First-principles data

Task: estimate the DFT-PBEsol result for ZrHfN (space group P3m1, No. 156) (remark: without LO-TO splitting).
Answer: highest phonon wavenumber at q = 0 (without LO–TO splitting) 514 cm⁻¹

Q: What does EAM (force field) give for Cu4NiCo (space group Cm, No. 8) (remark: without LO-TO splitting)?
A: The highest phonon wavenumber at q = 0 (without LO–TO splitting) is 279 cm⁻¹.

Q: What does PET-OMat-S (machine-learned potential) give for Pd8Rh (space group I4/mmm, No. 139) (remark: without LO-TO splitting)?
A: The highest phonon wavenumber at q = 0 (without LO–TO splitting) is 186 cm⁻¹.

Task: estimate the PET-OMAD-S (machine-learned potential) result for SnZrScC (space group P-6m2, No. 187) (remark: without LO-TO splitting).
Answer: highest phonon wavenumber at q = 0 (without LO–TO splitting) 504 cm⁻¹

Task: estimate the PET-OMat-S (machine-learned potential) result for MgCaSi2P4 (space group I-4, No. 82) (remark: without LO-TO splitting).
Answer: highest phonon wavenumber at q = 0 (without LO–TO splitting) 496 cm⁻¹

Q: What does PET-OMAD-S+D3(BJ) (machine-learned potential) give for AuCaSrN (space group Cmcm, No. 63) (remark: without LO-TO splitting)?
A: The highest phonon wavenumber at q = 0 (without LO–TO splitting) is 432 cm⁻¹.

Task: estimate the MACE-MPA-0+D3(BJ) (machine-learned potential) result for Ga4InP5 (space group R3m, No. 160) (remark: without LO-TO splitting).
Answer: highest phonon wavenumber at q = 0 (without LO–TO splitting) 376 cm⁻¹

Task: estimate the MACE-MPA-0 (machine-learned potential) result for GaIn2Te3 (space group C2/m, No. 12) (remark: without LO-TO splitting).
Answer: highest phonon wavenumber at q = 0 (without LO–TO splitting) 112 cm⁻¹

Task: estimate the MACE-MPA-0 (machine-learned potential) result for InPt2Ba (space group P6_3/mmc, No. 194) (remark: without LO-TO splitting).
Answer: highest phonon wavenumber at q = 0 (without LO–TO splitting) 172 cm⁻¹

Q: What does EAM (force field) give for MoNi5 (space group Cmmm) (remark: without LO-TO splitting)?
A: The highest phonon wavenumber at q = 0 (without LO–TO splitting) is 310 cm⁻¹.

Q: What does MACE-MPA-0 (machine-learned potential) give for Ru2GeSn (space group P4/mmm) (remark: without LO-TO splitting)?
A: The highest phonon wavenumber at q = 0 (without LO–TO splitting) is 211 cm⁻¹.

Task: estimate the SevenNet-0 (machine-learned potential) result for AlFeMnMoV (space group R3m, No. 160) (remark: without LO-TO splitting).
Answer: highest phonon wavenumber at q = 0 (without LO–TO splitting) 314 cm⁻¹

Q: What does DFT-PBEsol give for Sr3Al2SnGe (space group Imm2) (remark: without LO-TO splitting)?
A: The highest phonon wavenumber at q = 0 (without LO–TO splitting) is 388 cm⁻¹.

Task: estimate the PET-OMat-S (machine-learned potential) result for GaZn2Ag8 (space group C2/m, No. 12) (remark: without LO-TO splitting).
Answer: highest phonon wavenumber at q = 0 (without LO–TO splitting) 151 cm⁻¹

Q: What does PET-OMAD-S (machine-learned potential) give for Pt3Rh5 (space group P4/mmm, No. 123) (remark: without LO-TO splitting)?
A: The highest phonon wavenumber at q = 0 (without LO–TO splitting) is 238 cm⁻¹.

Q: What does PET-OMat-S+D3(BJ) (machine-learned potential) give for Ga2TeSe (space group P3m1, No. 156) (remark: without LO-TO splitting)?
A: The highest phonon wavenumber at q = 0 (without LO–TO splitting) is 285 cm⁻¹.